At the r²SCAN level, an O atom (neighbours Ga at 1.89 Å (which has 4 O), Zn at 2.06 Å (4 O), Zn at 2.08 Å (3 O), In at 2.17 Å (5 O); 2.83 Å from the defect) at interstitial H (charge -1; as H on metal; nearest metals Zn at 1.6 Å, Zn at 1.7 Å, Zn at 3.0 Å, Ga at 3.1 Å and Zn at 3.2 Å) in InGaZnO4 (amorphous) (remark: not checked against measurements; a learned potential made the glass; usually not the lowest form at this charge; without the cell's charged background, about 0.2 eV higher per unit of positive charge; with the core hole its sign may differ) shows an initial-state O 1s binding-energy shift (relative to its element's mean in the defect-free film) of 0.39 eV and an initial-state O 1s binding-energy shift (relative to the same atom without the defect) of -0.51 eV.